DFT results

When Au (Fm-3m) ((111) top surface, current in that plane and perpendicular to [10-1], single crystal with fully diffuse surfaces) is calculated with r²SCAN + a Boltzmann size-effect model, the thin-film resistivity at 295 K (5 nm thick) is 8.15 μΩ cm, the thin-film resistivity at 295 K (10 nm thick) is 5.76 μΩ cm and the thin-film resistivity at 295 K (20 nm thick) is 4.42 μΩ cm.
When gaseous Sn(NEtMe)4 (name: tetrakis(ethylmethylamido)tin) is calculated with binary-encounter-Bethe (BEB) theory on Hartree-Fock orbitals with an ωB97M-V threshold (remark: not checked against measurements), the total electron-impact ionization cross section at 50 eV is 41.4 Å², the total electron-impact ionization cross section at 70 eV is 44.3 Å², the total electron-impact ionization cross section at 100 eV is 43.3 Å², the total electron-impact ionization cross section at 200 eV is 34.4 Å², the total electron-impact ionization cross section at 500 eV is 20.2 Å² and the total electron-impact ionization cross section at 1000 eV is 12.2 Å².
When an In atom (bonded to 6 O; 3.13 Å from the defect) at an O vacancy holding two H (charge 0; as two H on metals; the missing O was bonded to 2 Ga and 1 Zn; nearest metals Ga at 1.7 Å, Ga at 1.9 Å, Zn at 2.0 Å, Zn at 3.8 Å and In at 3.9 Å) in a-InGaZnO4 is calculated with HSE06 on r²SCAN geometries (remark: such values missed their lab check, which had only other elements; a learned potential made the glass), the quadrupole coupling C_Q of ¹¹⁵In is 127 MHz.
We ran r²SCAN+rVV10 on the reaction SiH2CH3* + H* → SiH2* + CH4(g) (elimination from an adsorbed fragment; the group's CH3 leaves with the other site's H) at two bonded surface atoms (Si-SiH2CH3 and Si-H) on otherwise H-covered Si(110) (1.25 nm² cell) and found that its zero-point correction to the activation barrier is -0.08 eV.
When 3-hexyne adsorbed on amorphous SiO2 with 2.1 OSiMe3 and 2.1 OH per nm² (coverage 0.69 per nm², reacted: C7H13 (with CH3 from the surface, on Si)) is calculated with r²SCAN+rVV10 (remark: not checked against measurements; one small patch, and a learned potential made the glass; the surface is metastable, as it has a lower form; other products may be lower), the reactive adsorption energy from the gas (negative if exothermic) is -1.59 eV.
We ran optB88-vdW//rev-vdW-DF2 on atomic chlorine adsorbed on the Si-terminated (210) surface of TiSi (b < c < a setting) (remark: the same calculation in rev-vdW-DF2 missed its lab check) and found that its adsorption energy (negative if bound) is -3.76 eV and its formation energy (against HCl(g) and H2(g)) is -1.56 eV.
We ran ωB97M-V//r²SCAN+rVV10 on the reaction Hf(C2H5)2* + 2 F* → Hf vacancy + HfF2(C2H5)2(g) at a top Hf atom (originally bonded to 5 F and 1 O) on amorphous HfO2 (6.7 F nm⁻²) (1.19 nm² slab cell) (remark: not checked against measurements; a state may be metastable; one patch of a glass that a learned potential made; the surface is metastable, as it has a lower form) and found that its desorption energy of the etch product is 4.30 eV.
When Pca2₁ Hf0.5Zr0.5O2 with 9.38% Ce on the cation sites (fully relaxed at zero stress, one Zr15Hf14Ce3O64 special quasirandom structure, uniform switching path that exchanges the polar and spacer layers) is calculated with r²SCAN+rVV10 (remark: this method missed its lab check; another path to the same state is lower; real films switch at far lower fields), the intrinsic coercive field from the path's steepest slope (forward) is 14.3 MV/cm and the intrinsic coercive field from the path's steepest slope (backward) is 14.3 MV/cm.
We ran HSE06 on r²SCAN+rVV10 geometries on an unsupported 8-cation-layer ZrO2 (010) slab cleaved from the monoclinic P21/c phase (uncovered surfaces) (remark: not checked against measurements) and found that its surface energy (mean of both faces) is 1.32 J/m², its energy relative to the bulk monoclinic (P21/c) phase is 275.7 meV per cation and its magnitude of the difference between its faces' vacuum levels is 0.00 eV.
When a surface Mg atom (bonded to 5 O, and to Cl of the adsorbate; 0.1 Å above the adsorbate-free surface's top heavy atom; one of 3 alike) beside intact adsorbed Si2Cl6 on bare MgO(100) surface (coverage = 0.71/nm2) is calculated with PBEsol ΔSCF on r²SCAN+rVV10 geometries (remark: its lab check passed, but had no case like this; a bond of the surface opens), the core-level Mg 2p3/2 binding-energy shift (relative to the substrate's own line) is 0.73 eV.
When B2 RuAl (structure optimized with r2SCAN) is calculated with r²SCAN + SOC + Boltzmann transport with a constant mean free path (remark: the same calculation in r2SCAN missed its lab check), the ordinary weak-field Hall coefficient at 295 K (negative if electron-like) is 1.40 ×10⁻¹⁰ m³/C.
We ran r²SCAN+rVV10//rev-vdW-DF2 on cyclo[CH2CH2CH2CH2CHCH]* → cyclo[CH2CH2CH2CHCHCH]* + H* on Mo(111) (remark: the same calculation in rev-vdW-DF2 missed its lab check) and found that its activation barrier from the adsorbed reactant is 0.30 eV and its energy of the transition state relative to the gas-phase reactant is -1.62 eV.
We ran r²SCAN + Boltzmann transport with a constant mean free path on the Na-Au-Sn compound Na2AuSn3 (P63/mmc) (structure optimized with r2SCAN) (remark: this method missed its lab check; the mean Hall coefficient's sign depends on the scattering that is assumed; the bands' parts of the mean Hall coefficient nearly cancel, so unequal scattering could change even its sign) and found that its ordinary weak-field Hall coefficient at 295 K (negative if electron-like) (field along a) is -15.2 ×10⁻¹⁰ m³/C, its ordinary weak-field Hall coefficient at 295 K (negative if electron-like) (field along c) is 9.90 ×10⁻¹⁰ m³/C and its ordinary weak-field Hall coefficient at 295 K (negative if electron-like) (averaged over directions) is -6.86 ×10⁻¹⁰ m³/C.
We ran GGA-PBEsol on wurtzite ZnO with Be on 50% of the cation sites (stress-free, one quasi-random Zn24Be24O48 cell) (remark: not checked against measurements) and found that its longitudinal sound speed along c at open circuit is 7.61 km/s.
We ran r²SCAN+rVV10 on the reaction ZnBr* + F* + HBr(g) → ZnBr2* + HF(g) at a top Zn atom (originally bonded to 5 F) on ZnF2(110) (1.65 nm² slab cell) (remark: not checked against measurements) and found that its reaction energy of the ligand's uptake is -0.36 eV.
We ran r²SCAN on cleavage through a sheet of Nb on Cu sites in the (111) plane of Cu (Fm-3m) (4.52 Nb per nm² or 1 per 4 primitive cells of the plane, neutral cell, cut between atomic planes 2.06 Å apart) and found that its largest atomic magnetic moment (at a rigid opening of 2.2 Å) is 0.52 μB and its largest atomic magnetic moment (rigidly separated, far apart) is 0.51 μB.
When an Y_B center in c-BN (electrically neutral, 1x10^20 defects/cc) is calculated with r²SCAN + T-matrix and Boltzmann transport (remark: this method missed its lab check), the lattice thermal conductivity at 300 K (free paths limited by boundaries to 20 nm) is 53.4 W/(m K), the lattice thermal conductivity at 300 K (free paths limited by boundaries to 100 nm) is 122 W/(m K) and the lattice thermal conductivity at 300 K (free paths limited by boundaries to 1000 nm) is 191 W/(m K).
We ran PBE0-D3(BJ)//ωB97X-D3(BJ) on gaseous ZrCl (name: zirconium monochloride) (remark: not checked against measurements) and found that its anion vertical detachment energy is 1.00 eV.
When aqueous Ge-O scission with F⁻ as the etching species (GeCl3-OGeH3 cluster for GeO2) (3 additional explicit H₂O, etchant at 1 mol L⁻¹, associative reaction path) is calculated with ωB97M-V/C-PCM//B3LYP-D4 (remark: this method missed its lab check; the change with temperature is unreliable; rough, as its top isn't a saddle), the log10 of the Eyring rate per bond in s⁻¹ (80 °C, 1 mol/L of etchant) is 4.0.
We ran HSE on oxygen vacancy with incorporated selenium near the interface between amorphous Al2O3 and the amorphous InGaZnO4 beneath it (z = 0.6 Å into amorphous Al2O3, with z = 0 at interface 1) (remark: one site in one model; shallow levels aren't counted; the passivant doesn't stay bonded at the defect; includes a wider rearrangement of the stack; its depth differs with its charge) and found that its stable charge with the Fermi level at the VBM of amorphous InGaZnO4 is 4 e and its stable charge with the Fermi level at the CBM of amorphous InGaZnO4 is 0.00 e.
When Mg and Ta co-doped wurtzite AlN (16.7% and 8.33% of cation sites, respectively) ((0001) film, +2% biaxial strain, one Al36Mg8Ta4N48 SQS) is calculated with DFT-LDA (remark: the same calculation in r2SCAN+rVV10 missed its lab check), the electromechanical coupling kt² is 24.4 %.
We ran GGA-PBEsol on wurtzite GaN with Zn on 8.33% of the cation sites and Zr on 8.33% of the cation sites (stress-free, one quasi-random Ga40Zn4Zr4N48 cell, lowest unconstrained path found for polarization reversal in 48 formula units) (remark: not checked against measurements) and found that its switching barrier is 100.6 meV per formula unit.
When O-site vacancy in 1:5 In:Ga amorphous oxide (cation atomic ratio) (number of atoms: 180, sample index: 3) is calculated with r²SCAN (remark: a learned potential made the glass; not checked against measurements; corrected for the glass's own relaxation), the long-range migration barrier from the deepest site (charge +2) is 1.59 eV.
We ran r²SCAN+rVV10 on the band of the rock of CH2 bonded to C and N (mixed with the rock of CH3 bonded to C; 3 modes per cell) at the reacting site after the step Hf(NEtMe)4 → Hf(NEtMe)3* + NEtMe* on bare β-Si3N4(0001) (1.5 nm² cell) (remark: such values missed their lab check in r2SCAN+rVV10; the product may have lower forms) and found that its harmonic wavenumber (intensity-weighted mean) is 788 cm-1 and its harmonic wavenumber with D in place of H is 588 cm-1.
We ran RPBE on rescaled r²SCAN geometries on the Ni-Al compound NiAl (Pm-3m) (remark: not checked against measurements) and found that its bulk ballistic conductance per area at 300 K (along [100]) is 0.966 ×10¹⁵ S/m².
We ran r²SCAN+rVV10 on a C atom (bonded to 2 H, C and Al, and to Ti of the surface) of intact adsorbed AlEt3 on bare TiN(100) surface (coverage = 0.86/nm2) and found that its shortest bond length C-H is 1.09 Å, its longest bond length C-H is 1.11 Å, its bond length C-C is 1.53 Å, its bond length C-Al is 2.06 Å, its bond length C-Ti (to the surface) is 2.59 Å and its height above the adsorbate-free surface's top heavy atom is 2.5 Å.
When the gas-phase dissociative ionization e⁻ + Ni(CO)3(py) → Ni(CO)3 + pyridine⁺ + 2 e⁻ (py: pyridine) is calculated with B2GP-PLYP-D3(BJ)//ωB97X-D3(BJ) (remark: not checked against measurements; the double hybrid and the other functionals disagree), the thermochemical threshold energy at 0 K is 10.40 eV.
We ran harmonic transition-state theory on optB88-vdW//rev-vdW-DF2 on the reaction Ru(PhEt)(chd)* → Ru(chd)* + PhEt* on Ru(10-15) (PhEt: ethylbenzene, chd: 1,3-cyclohexadiene) (remark: the same calculation in rev-vdW-DF2 missed its lab check on barriers; the barrier may be too low, as DFT didn't follow the whole path) and found that its log10 of the backward rate constant in s⁻¹ (300 °C, per site at unit coverages) is 6.7 and its log10 of the reaction probability per collision from the gas (300 °C) is 0.0.
We ran ωB97M-V//ωB97X-D3(BJ) on the gas-phase dissociative ionization e⁻ + TeO2Cl → TeO2 + Cl⁺ + 2 e⁻ (remark: not checked against measurements; unsure, as CCSD(T) disagrees) and found that its thermochemical threshold energy at 0 K is 14.26 eV.
When C2H2 adsorbed on bare Co(0001) (coverage 1.19 per nm², intact) is calculated with RPBE (remark: the same calculation in r2SCAN+rVV10 missed its lab check), the adsorption energy (negative if bound) is -2.13 eV.
When vacancy-assisted diffusion of substitutional fluorine on oxygen sites in c-In2O3 (path: the lowest for long-range travel, charge +3) is calculated with HSE (remark: the pair may not be bound; a rival form or path lies close; not checked against measurements), the migration volume (positive if pressure raises the barrier) is 3.5 Å³, the slope of the migration barrier with tensile biaxial strain in the (001) plane (minimum over orientations) is -70 meV/%, the slope of the migration barrier with tensile biaxial strain in the (001) plane (maximum over orientations) is -11 meV/%, the slope of the migration barrier with tensile strain under uniaxial stress along [110] (minimum over orientations) is -52 meV/% and the slope of the migration barrier with tensile strain under uniaxial stress along [110] (maximum over orientations) is 31 meV/%.
When the reaction SiH4(g) + Cl* → H* + SiH3Cl(g) (exchange with a surface group; the two bonds swap partners) at a surface Si atom on Cl/Si(001)-(2×1) with one subsurface C atom under the active site (in-plane supercell area 2.36 nm²) is calculated with transition-state theory on r²SCAN+rVV10 (remark: not checked against measurements), the log10 of the rate of crossing the barrier in s⁻¹ (from the gas at 1 Torr, per free site, 400 °C) is -8.2, the log10 of the rate of crossing the barrier in s⁻¹ (from the gas at 1 Torr, per free site, 600 °C) is -5.7, the log10 of the rate of crossing the barrier in s⁻¹ (from the gas at 1 Torr, per free site, 800 °C) is -4.1 and the log10 of the rate of crossing the barrier in s⁻¹ (from the gas at 1 Torr, per free site, 1000 °C) is -2.9.